Computed values

Lu2Mo2C3 (C2/m), (001)-plane biaxial strain: -1.5% by PET-OMat-S (machine-learned potential) => energy relative to the unstrained cell 7.037 meV/atom, mean in-plane stress, positive in tension -5.328 GPa
BN (F-43m), (111)-plane biaxial strain: -1% by GFN1-xTB (tight binding) => energy relative to the unstrained cell 3.947 meV/atom, mean in-plane stress, positive in tension -10.95 GPa
CsPbBr3 (P4/mbm), -3% uniaxial strain along [100] by PBEsol => energy relative to the unstrained cell 1.413 meV/atom, uniaxial stress, positive in tension -0.371 GPa
IrIn2BiO8 (Cmmm), +1.6% biaxial strain in the (001) plane by SevenNet-l3i5 (machine-learned potential) => energy relative to the unstrained cell 4.985 meV/atom, mean in-plane stress, positive in tension 3.692 GPa
SnInO4 (I-4m2), -1.2% biaxial strain in the (110) plane by PET-OMat-S (machine-learned potential) => energy relative to the unstrained cell 1.353 meV/atom, mean in-plane stress, positive in tension -1.138 GPa
Cu2ZnSiSe4 (Pmn2_1), +2% biaxial strain parallel to (010), zero out-of-plane strain by SevenNet-0 (machine-learned potential) => energy relative to the unstrained cell 7.103 meV/atom, mean in-plane stress, positive in tension 2.509 GPa
Ba2ZnBi2 (Ibam), +1.2% uniaxial strain along [010] by r2SCAN => energy relative to the unstrained cell 0.880 meV/atom, uniaxial stress, positive in tension 0.687 GPa
Ba2WO5 (Pnma), (001)-plane biaxial strain: +1% by PET-OMAD-S (machine-learned potential) => energy relative to the unstrained cell 1.297 meV/atom, mean in-plane stress, positive in tension 1.358 GPa
LaCN2Cl (P21/m), -1.2% biaxial strain in the (001) plane by MACE-MPA-0 (machine-learned potential) => energy relative to the unstrained cell 3.327 meV/atom, mean in-plane stress, positive in tension -2.805 GPa
TiSe5 (Cmcm), (010)-plane biaxial strain: +2.4% by r2SCAN+rVV10 => energy relative to the unstrained cell 10.91 meV/atom, mean in-plane stress, positive in tension 2.957 GPa
FrAgSnCl2F4 (C2), (001)-plane biaxial strain: -0.8% by r2SCAN+rVV10 => energy relative to the unstrained cell 0.293 meV/atom, mean in-plane stress, positive in tension -0.235 GPa
Zn4SiGe3O12 (Cm), (010)-plane biaxial strain: +1% by PBEsol => energy relative to the unstrained cell 0.589 meV/atom, mean in-plane stress, positive in tension 0.927 GPa